Calculated properties

[r2SCAN+rVV10] Ge(100)-(2×1), with one SH and one H on each dimer, and every SH on the same side of the row, band of the skeletal bend at Mo bonded to Cl, two O and S (one mode per cell) at the reacting site after the step S-H* + MoO2Cl2 → S-MoO2Cl* + HCl, 1.3 nm² cell (remark: the product may have lower forms): harmonic wavenumber = 311 cm-1, harmonic wavenumber with D in place of H = 311 cm-1
[LAK on r2SCAN geometries] a-In-Ga-O (cation ratio In:Ga = 1:1), O atom (bonded to 2 In and 1 Ga; 3.18 Å from the defect) at an O vacancy (charge 0; the missing O was bonded to 2 In and 2 Ga; nearest metals In at 2.0 Å, Ga at 2.0 Å, Ga at 2.4 Å, In at 2.9 Å and In at 3.4 Å) (remark: such values missed their lab check; a learned potential made the glass): quadrupole coupling C_Q of ¹⁷O = 5.07 MHz
[r2SCAN] molybdenite (MoS₂) (P6₃/mmc, #194), Ta at the Mo position complexed with Cl at the S position (Ta_{Mo}–Cl_{S}), 2H polytype, at the measured lattice, charge 0, atom: Mo with 5 S at 2.39 to 2.41 Å and 1 Cl at 2.47 Å, 2.5 Å from the defect: Bader charge of Mo (ground state) = 1.21 e, change in the Bader charge of Mo (from the perfect crystal) = -0.03 e
[PW6B95-D3(BJ)//ωB97X-D3(BJ)] pre-reaction complex for the gas-phase abstraction reaction GaF₃ + SiCl₃ → GaF₂ + SiCl₃F, 2S+1 = 2 (remark: not checked against measurements): enthalpy at 298 K relative to the separated reactants = -49.7 kJ/mol
[optB88-vdW//rev-vdW-DF2] SiH3Cl adsorbed on Si-terminated NbSi2(10-12) precovered with 16.3 F per nm², 1.53 nm² cell (remark: the same calculation in rev-vdW-DF2 missed its lab check on clean surfaces; the surface itself rearranges; an adsorbed state may be short-lived; it may split as it lands; the layer has a lower arrangement that the search missed; may include a further rebuilding of the surface; it binds differently on the clean surface): change in adsorption energy from the clean surface (positive if weaker) = 0.45 eV
[ωB97X-D3(BJ)] gaseous W(OH)BrCl4: dipole moment = 2.03 D
[RPBE at r2SCAN's lattice] monoclinic O₂Zr, Si at the Zr position complexed with C at the O position (Si_{Zr}–C_{O}), charge -2, at a 4-fold site of O, C1 symmetry, local vibrational mode: the highest of 2, shared by the defect's Si and C (remark: its lab check passed, but had no case like this; the structure may be metastable in r2SCAN): harmonic wavenumber = 856 cm-1
[HSE06] zircon-type HfO₄Si, Si-on-Hf antisite complexed with a Si-on-Hf antisite (Si_{Hf}–Si_{Hf}), charge +2, spin 1, about C1 symmetry, nucleus: Hf with 8 O at 2.08 to 2.33 Å, 4.01 Å from the atom with the most spin (remark: the isotropic part lacks core polarization): principal ¹⁷⁷Hf hyperfine value (smallest in size) = -7.73 MHz, principal ¹⁷⁷Hf hyperfine value (middle in size) = -8.19 MHz, principal ¹⁷⁷Hf hyperfine value (largest in size) = -8.70 MHz
[r2SCAN+rVV10] Ge- and Ti-codoped o-ZrO₂ (Pca2₁), Ge at 6.25% and Ti at 6.25% of the cation sublattice, 0 GPa, one Zr₂₈Ge₂Ti₂O₆₄ quasirandom supercell, spatially uniform +P to −P switching, tetragonal pathway (remark: this method missed its lab check; the polar phase is strongly distorted; real films switch at far lower fields): intrinsic coercive field from the path's steepest slope (forward) = 10.8 MV/cm, intrinsic coercive field from the path's steepest slope (backward) = 6.8 MV/cm
[r2SCAN] m-phase HfO₂(001) contacted on both sides by Ti₃AlC(001), added F atom (bonded to 5 Ti at 2.05 to 2.09 Å; 2.1 Å into the electrode from the electrode's outer plane) at F on C's site (2.1 Å into the electrode from the electrode's outer plane) in a stack (remark: one small model of the interface; includes a wider rearrangement of the stack; the stack's own moments are left out): Bader charge of F (ground state) = -0.91 e
[vdW-DF2] ethanethiol adsorbed on clean Ni(100), undissociated, 1.04 molecules/nm² (remark: at best metastable, as a reacted form is lower in r2SCAN+rVV10): shortest bond from adsorbate S to surface Ni = 2.24 Å
[r2SCAN+rVV10//rev-vdW-DF2] Ta(CH3)(NH)Cl adsorbed on N-terminated ε-TaN(10-11) (remark: the same calculation in rev-vdW-DF2 missed its lab check; some starts fell apart, so it may be short-lived): formation energy (against Ta(s), CH4(g), HCl(g), NH3(g) and H2(g)) = -4.17 eV
[r2SCAN] a-Ga-Zn-O (cation ratio Ga:Zn = 1:1), 10 O atoms (those within 4 Å of the defect) at an O vacancy (charge +2; the missing O was bonded to 2 Ga and 1 Zn; nearest metals Ga at 1.6 Å, Ga at 2.0 Å, Zn at 2.0 Å, Zn at 3.0 Å and Zn at 3.4 Å) (remark: not checked against measurements; a learned potential made the glass; includes a lasting rearrangement of the glass; without the cell's charged background, about 0.2 eV higher per unit of positive charge): mean initial-state O 1s binding-energy shift (relative to the same atoms without the defect) = -0.06 eV
[LAK on r2SCAN geometries] a-In-Zn-O (cation ratio In:Zn = 1:2), O atom (bonded to 1 In and 3 Zn at 1.92 to 2.19 Å), defect-free, melt-quenched sample 7 (remark: such values missed their lab check; a learned potential made the glass): quadrupole coupling C_Q of ¹⁷O = 1.84 MHz
[r2SCAN] amorphous In-Ga oxide (In:Ga = 1:5), Ga atom (bonded to 5 O; to 4 O without the defect; 3.82 Å from the defect) at an O vacancy (charge +2; the missing O was bonded to 3 Ga; nearest metals Ga at 1.6 Å, Ga at 2.4 Å, Ga at 3.1 Å, In at 3.3 Å and Ga at 3.6 Å) (remark: not checked against measurements; a learned potential made the glass; includes a lasting rearrangement of the glass; without the cell's charged background, about 0.2 eV higher per unit of positive charge; with the core hole its sign may differ): initial-state Ga 1s binding-energy shift (relative to its element's mean in the defect-free film) = -0.39 eV, initial-state Ga 1s binding-energy shift (relative to the same atom without the defect) = -0.19 eV
[G0W0@ωB97X-D3(BJ)//ωB97X-D3(BJ)] gaseous MgCl(OMe), name: chloro(methoxo)magnesium: binding energy of occupied level 1 (counted from the highest, with levels of like energy grouped) = 10.2 eV
[ωB97M-V//ωB97X-D3(BJ)] the gas-phase dissociative electron attachment e⁻ + YCp2H → YCp2⁻ + H (remark: not checked against measurements; spin-contaminated): thermochemical threshold energy at 0 K = 2.97 eV
[DD-RSH-CAM] MgZnO2 (Pmc21), Fe on Mg's site, an ordered alloy: distance from the Fe atom to its nearest neighbour, O (charge +1) = 1.89 Å, displacement of the Fe atom from the lattice site (charge +1) = 0.01 Å, distance from the Fe atom to its nearest neighbour, O (charge 0) = 2.00 Å, displacement of the Fe atom from the lattice site (charge 0) = 0.04 Å
[HSE06 ΔSCF] a-Al₂O₃-coated a-In₃GaZn₂O₈, O atom (bonded to 1 Zn at 1.98 Å and 3 In at 2.11 to 2.34 Å; 4.7 Å from the defect's centre; 2.4 Å into the amorphous In3GaZn2O8 from the interface) at an O vacancy (charge 0; 5.2 Å into the amorphous In3GaZn2O8 from the interface) in a stack (remark: atoms' shifts narrowly missed their lab check; one small model of the interface): core-level O 1s binding-energy shift (relative to the same atom without the defect) = 0.39 eV
[harmonic transition-state theory on RPBE//rev-vdW-DF2] the reaction Rh(acac)(cod)* → Rh(cyclo[CCH2CH2CHCHCH2CH2CH])(acac)* + H* on Rh(211) precovered with 7.9 O per nm², 1.78 nm² cell, acac: acetylacetonate, cod: 1,5-cyclooctadiene (remark: the surface itself rearranges; any barrier to entering the layer is left out; may be too fast, as any rise to the separated fragments isn't counted): log10 of the reaction probability per collision from the gas (300 °C, if the layer doesn't block it) = -22.6
[LAK on r2SCAN geometries] amorphous In-Ga-Zn-O (In:Ga:Zn = 2:3:1), Ga atom (bonded to 5 O; 3.89 Å from the defect) at an O vacancy with one H 5.5 Å away (charge +1; as H on metal; the missing O was bonded to 1 In and 2 Ga; the metals nearest to the vacant site are Ga at 1.8 Å, Ga at 2.1 Å, In at 2.3 Å, Ga at 2.8 Å and Ga at 3.3 Å) (remark: such values missed their lab check; a learned potential made the glass): quadrupole coupling C_Q of ⁷¹Ga = 20.5 MHz
[r2SCAN ΔSCF on r2SCAN+rVV10 geometries] clean β-Ga₂O₃(010) surface, C atom (bonded to 2 O and C, and to O of the surface) of intact adsorbed acetic acid, areal coverage of 0.73 per square nanometer (remark: not checked against measurements; the surface is metastable, as it has a lower form; at best metastable, as a reacted form is lower; a bond of the surface opens): core-level C 1s binding-energy shift (relative to C bonded to 2 O and C in gaseous AcOH) = -0.53 eV, initial-state part of the C 1s shift (relative to C bonded to 2 O and C in gaseous AcOH) = 1.53 eV, final-state (screening) part of the C 1s shift (relative to C bonded to 2 O and C in gaseous AcOH) = -2.06 eV
[detailed balance with unit sticking on rev-vdW-DF2] atomic F adsorbed on Ir(100) (remark: this method missed its lab check on binding energies): log10 of the desorption rate constant in s⁻¹ (200 °C) = -26.3, log10 of the desorption rate constant in s⁻¹ (300 °C) = -19.2, log10 of the desorption rate constant in s⁻¹ (400 °C) = -14.2
[r2SCAN] a-Ga-Zn-O (cation ratio Ga:Zn = 2:1), O atom (bonded to 2 Ga and 1 Zn; to 3 Ga without the defect; 3.86 Å from the defect) at interstitial H (charge -1; as a hydroxyl; nearest metals Ga at 2.3 Å, Zn at 2.5 Å, Ga at 2.7 Å, Zn at 2.8 Å and Ga at 2.9 Å) (remark: not checked against measurements; a learned potential made the glass; metals trap two of the electrons; without the cell's charged background, about 0.2 eV higher per unit of positive charge; with the core hole its sign may differ): initial-state O 1s binding-energy shift (relative to its element's mean in the defect-free film) = -0.30 eV, initial-state O 1s binding-energy shift (relative to the same atom without the defect) = -0.77 eV